DFT results

Formula, Space group, Case, Functional, Remark, Result
RbScIn2Cl6, "R3, rhombohedral", -, DFT-PBEsol, -, theoretical minimum direct band gap 2.792 eV
ZnInAsS, "R3m, rhombohedral", -, DFT-HSE06, -, theoretical minimum direct band gap 0.906 eV
Na2Hf2O5, "C2/m, monoclinic", -0.75% axial strain in the [100] direction, r2SCAN+D3(BJ), -, theoretical minimum direct band gap 4.061 eV
SnPtS2Se2, C2/m, -0.8% uniaxial strain along [001], PBE0, -, theoretical minimum direct band gap 2.378 eV
TaIrSi, "F-43m, cubic", -, DFT-PBEsol, -, theoretical minimum direct band gap 1.382 eV
Pb4SnS4Se, "R3m, rhombohedral", -, DFT-HSE06, -, theoretical minimum direct band gap 0.576 eV
RbCl2F, "P4/mmm, tetragonal", -0.5% axial strain in the [100] direction, DFT-HSE06, -, theoretical minimum direct band gap 4.210 eV; E_strain 0.055 meV/atom; uniaxial normal stress (compression negative) -0.127 GPa
Be2CdSSe2, Cmc21, -, PBE0, -, theoretical minimum direct band gap 4.280 eV; Hill shear modulus 39.61 GPa; modulus of elasticity (Hill average) 100.7 GPa; isotropic Poisson ratio (VRH) 0.271; v_L (polycrystal) 5.235 km/s; v_t (polycrystal) 2.933 km/s
ScGaAl2N4, R3m, -, LAK, -, theoretical minimum direct band gap 3.542 eV
Rb2InLaI6, "R3, rhombohedral", under 1 GPa pressure, DFT-r2SCAN, -, theoretical minimum direct band gap 2.702 eV
CdTl4P4S, "R3m, rhombohedral", keeping the CdIn4P4S lattice, TASK, doubtful: the gap is so narrow that the bands may be crossed or inverted, theoretical minimum direct band gap 0.079 eV
CsNbF6, "R-3m, rhombohedral", -, SCAN+rVV10, -, theoretical minimum direct band gap 6.089 eV
Ca2ZrSnN4, "P2/m, monoclinic", under 4 GPa pressure, GW (G0W0 from r2SCAN), -, theoretical minimum direct band gap 2.212 eV
RbRhSe2, "R3m, rhombohedral", -, DFT-PBEsol, -, theoretical minimum direct band gap 0.938 eV
B6P2AsSb3, "P3m1, trigonal", -, r2SCAN0, -, theoretical minimum direct band gap 2.279 eV
KFe2IO6, R3, -, r2SCAN+rVV10, -, theoretical minimum direct band gap 2.011 eV